We ran r2SCAN meta-GGA on Rh self-diffusion in bulk fcc Rh (remark: this method missed its lab check) and found that its formation energy of the Rh vacancy is 1.81 eV and its formation energy of the Rh self-interstitial is 6.50 eV.